Simulation summary

Crystal & Space group & System & Theory & Remark & Formation energy of a close antisite pair [eV] \\
\hline
LaScCu2 & P4/mmm & La and Sc on each other's sites, charge: 0 & r²SCAN & - & 0.58 \\
K3PtH5 & P4/mbm & K and Pt on each other's sites, charge: 0 & r²SCAN & ends as another defect, in which an exchanged atom lies far from the site that it was given & 2.66 \\
orthorhombic Nb$_{2}$Pt$_{3}$ intermetallic & Immm & Nb_Pt + Pt_Nb antisite pair, charge: 0 & r²SCAN & - & 1.20 \\
orthorhombic Ca$_{2}$HfO$_{4}$ (calcium hafnium oxide) & Pbam & Ca_Hf + Hf_Ca antisite pair, charge: 0 & r²SCAN & - & 1.33 \\
CaAgP & P-62m & Ag and Ca on each other's sites, charge: 0 & r²SCAN & - & 1.96 \\
Nb6Zn7 & R-3m & Nb and Zn on each other's sites, charge: 0 & r²SCAN & - & 1.43 \\
L12 FePd3 & Pm-3m & Fe and Pd on each other's sites, charge: 0 & r²SCAN & - & 0.27 \\
triclinic Cu$_{4}$O$_{9}$P$_{2}$ & P$\bar{1}$ & O_P + P_O antisite pair, charge: 0 & r²SCAN & ends as another defect, in which an exchanged atom lies far from the site that it was given & 10.03 \\
BaCoOS & Cmcm & Ba and Co on each other's sites, charge: 0 & r²SCAN & ends as another defect, in which an exchanged atom lies far from the site that it was given & 4.39 \\
orthorhombic Pd$_{3}$B (palladium boride) & Pnma & B_Pd + Pd_B antisite pair, charge: 0 & r²SCAN & - & 5.86 \\
tetragonal Nd$_{2}$BiO$_{2}$ (neodymium bismuth oxide) & I4/mmm & Bi_Nd + Nd_Bi antisite pair, charge: 0 & r²SCAN & ends as another defect, in which an exchanged atom lies far from the site that it was given & 6.23 \\
Y4SnGeN2 & P-6m2 & Ge and Sn on each other's sites, charge: 0 & r²SCAN & Another defect let the crystal relax to a form that is 4 meV per atom lower, so the crystal may be unstable, though in a metal so small a gain may come from the sampling of k-points & 0.19 \\
orthorhombic Y$_{5}$Pd$_{2}$In$_{4}$ intermetallic & Pbam & In_Pd + Pd_In antisite pair, charge: 0 & r²SCAN & - & 1.21 \\
cubic Mg$_{3}$ZnSe$_{4}$ (magnesium zinc selenide) & P$\bar{4}$3m & Mg_Zn + Zn_Mg antisite pair, charge: 0 & r2SCAN+rVV10 & - & -0.05 \\
W3MoSe8 & P-6m2 & Mo and W on each other's sites, charge: 0 & r2SCAN+rVV10 & - & -0.03 \\
Sr2SnS3F2 & Pnma & Sn and Sr on each other's sites, charge: 0 & r²SCAN & ends as another defect, in which an exchanged atom lies far from the site that it was given & 3.92 \\
HfMn2Pt9 & P4/mmm & Hf and Mn on each other's sites, charge: 0 & r²SCAN & - & -0.10 \\
cubic Re$_{3}$Cs$_{3}$S$_{4}$I$_{4}$ & Fm$\bar{3}$m & Cs_Re + Re_Cs antisite pair, charge: 0 & r2SCAN+rVV10 & ends as another defect, in which an exchanged atom lies far from the site that it was given & 10.28 \\
Mg8Rh4B & Fd-3m & Mg and Rh on each other's sites, charge: 0 & r²SCAN & - & 2.19 \\
cubic Zr$_{4}$CN$_{3}$ & Pm$\bar{3}$m & C_N + N_C antisite pair, charge: 0 & r²SCAN & - & -0.03 \\
cubic Laves phase Fe$_{2}$Zr & - & Fe_Zr + Zr_Fe antisite pair, charge: 0 & r²SCAN & - & 1.95 \\
triclinic Y$_{2}$SrSi$_{3}$O$_{10}$ & P$\bar{1}$ & Sr_Y + Y_Sr antisite pair, charge: 0 & r²SCAN & - & 0.73 \\
monoclinic Ca$_{3}$MoO$_{6}$ (calcium molybdenum oxide) & P2$_{1}$/c & Ca_Mo + Mo_Ca antisite pair, charge: 0 & r²SCAN & - & 3.82 \\
rhombohedral Hg$_{4}$ZnTe$_{5}$ (mercury zinc telluride) & R3m & Hg_Zn + Zn_Hg antisite pair, charge: 0 & r2SCAN+rVV10 & - & -0.21 \\